DFT results

Compound; Space group; Method; Energy of mixing from MgCdS2 and MgCdTe2 in the Cm structure [meV/atom]
CdMgTeS; No. 8; OFR2; 9.192